Simulation summary

With r2SCAN+rVV10, we obtain for a C atom (in C11H24HfN3; bonded to H, 2 C and Hf; one of 5 alike) of reacted HfCp(NMe2)3 (turned into C11H24HfN3 (with H from the slab, on O)) on dimerized Ge(100) (2×1) fully covered by OH/H pairs, one per dimer, with the OH groups in line along one side of the row (areal coverage of 0.78 per square nanometer) (remark: other products may be lower) a C–H bond length of 1.08 Å, a d_min(C–C) of 1.41 Å, a largest bond length d(C–C) of 1.42 Å, a C–Hf bond length of 2.53 Å and a vertical offset Δz from the highest non-H atom of the pre-adsorption surface of 2.4 Å.
Calculations on a Cu-on-B substitution in cubic boron nitride (total spin moment of 2 μB in the 0 charge state and 1 μB in the -1 charge state, with a metastable structure in the 0 charge state) with HISS + one-dimensional multiphonon theory with HSE06 coupling (remark: the carrier changes its orbital on the way; from an extrapolated curve; other routes probably dominate; such values missed their lab check badly, and real capture can be far faster) yield a hole capture cross-section σ_p at 300 K via direct multiphonon emission, defect charge q = -1 before capture of 3.3e-20 cm².
Calculations on Y on La's site in hexagonal La2O3 (P-3m1) (charge -1, spin 1/2, about Cs symmetry, nucleus: Y with 7 O at 2.22 to 2.95 Å, part of the defect, 5.22 Å from the atom with the most spin) with PBEsol on HSE06 geometries (remark: the defect's images may have set the spin's place) yield a spin density integrated over the atom's Voronoi cell of 0.058 electrons.
Calculations on S migration by the interstitial mechanism in MoSi2 (I4/mmm) with PBEsol on rescaled r2SCAN geometries (remark: not checked against measurements) yield a classical (001) in-plane migration barrier (no ZPE) of 1.04 eV and a ZPE-corrected (001) in-plane migration barrier (ZPE from r2SCAN) of 1.03 eV.